According to r2SCAN, Reuss's bound at 300 K, ordered Mg0.5Zn0.5O [P3m1, #156] has a Reuss bulk modulus at 300 K by r2SCAN of 131.7 GPa. According to r2SCAN, Reuss's bound at 300 K, ZrAgIn2 [P4/mmm] has a Reuss bulk modulus at 300 K by r2SCAN of 90.7 GPa. At the r2SCAN, Reuss's bound at 300 K level, Zr2Ru5SiB2 [P4/mbm, #127] shows a Reuss bulk modulus at 300 K by r2SCAN of 251.5 GPa. According to r2SCAN, Reuss's bound at 300 K, Y3In2Ga3O12 garnet has a Reuss bulk modulus at 300 K by r2SCAN of 155.5 GPa. At the r2SCAN, Reuss's bound at 300 K level, double perovskite Sr2InTaO6 shows a Reuss bulk modulus at 300 K by r2SCAN of 154.9 GPa. At the r2SCAN, Reuss's bound at 300 K level, tetragonal Nb5Ge3 shows a Reuss bulk modulus at 300 K by r2SCAN of 182.6 GPa.